Calculated properties

[HSE06] wurtzite ZnO (space group P63mc), Li on Zn's site next to Li on Zn's site, charge -1, spin 1/2, about C1 symmetry, nucleus: Zn with 4 O at 1.93 to 1.99 Å, 3.55 Å from the atom with the most spin (remark: the isotropic part lacks core polarization): ⁶⁷Zn isotropic hyperfine interaction A_iso = -1.75 MHz, b(⁶⁷Zn) (hyperfine convention A∥ = a + 2b) = -0.10 MHz
[HSE06] AlN, pair made of Be incorporated on the Al sublattice and Zn incorporated on the Al sublattice (BeAl–ZnAl), charge +1, spin 3/2, about Cs symmetry, nucleus: Zn with 4 N at 1.91 to 2.17 Å, part of the defect, 5.13 Å from the atom with the most spin (remark: a lower, rearranged state exists; a state with opposed spins is lower; the ground state is unsure; the isotropic part lacks core polarization): ⁶⁷Zn isotropic hyperfine interaction A_iso = -46.0 MHz, b(⁶⁷Zn) (hyperfine convention A∥ = a + 2b) = -1.54 MHz
[HSE06] monoclinic GaInO₄Zn (space group P2/m), pair made of Mg incorporated on the Zn sublattice and W incorporated on the In sublattice (MgZn–WIn), Ga and Zn ordered in rows, charge +2, spin 1/2, on the In site with 6 O at a mean 2.19 Å, about C1 symmetry, nucleus: Zn with 4 O at 1.96 to 2.06 Å, 3.57 Å from the atom with the most spin (remark: sensitive to the k-mesh; the isotropic part lacks core polarization): ⁶⁷Zn isotropic hyperfine interaction A_iso = 4.24 MHz, b(⁶⁷Zn) (hyperfine convention A∥ = a + 2b) = 0.28 MHz